crystal; system; theory; remark; gas-phase electronic part of the Gibbs energy barrier at 25 °C [kJ/mol]; continuum solvation part of the Gibbs energy barrier at 25 °C [kJ/mol]; zero-point part of the Gibbs energy barrier at 25 °C [kJ/mol]; thermal enthalpy part of the Gibbs energy barrier at 25 °C [kJ/mol]; entropic (-TΔS) part of the Gibbs energy barrier at 25 °C [kJ/mol]
the aqueous cleavage of the Si-O bond of Si(OH)2-O in the ring Si(OH)2O(SiH2O)3 (a cluster model of SiO2) by OH⁻; 3 further explicit waters, etchant at 1 mol/L, associative path; ωB97M-V/SMD//B3LYP-D4; this method missed its lab check; 38.7; 19.2; 0.0; -5.2; 12.6
aqueous cleavage of the Ga-O bond of Ga(OH)2(H2O)-OSn(OH)3 (a cluster model of an oxide of In, Ga, Zn or Sn, such as IGZO or ITO) by oxalic acid; with 3 extra explicit water molecules and 1 M etchant, route where the new group first attaches to the metal; ωB97M-V/SMD//B3LYP-D4; "this method missed its lab check; the metal has fewer neighbors than in many solids, so may react far more easily than its film; the metal may hold too few waters; ωB97M-V's barriers on metals are below measured ones; forms with a further bridge, which can be much lower, were left out"; -16.2; 74.9; 1.2; -1.7; 3.0
Si–H oxidation in SiH(GeH3)2–H (SiGe cluster model) by H2O2(aq); 1 M etchant, +3 explicit H2O, multi-step oxidation; ωB97M-V/SMD//B3LYP-D4; this method missed its lab check; 79.9; 20.0; -4.3; 1.3; 48.6
aqueous Si-H bond oxidation with AcOOH as the oxidant in the Si(GeH3)2F-H cluster used to model SiGe; 1 M etchant, +3 explicit H2O, multi-step oxidation; ωB97M-V/SMD//B3LYP-D4; this method missed its lab check; 67.3; -26.0; -2.1; 1.0; 51.9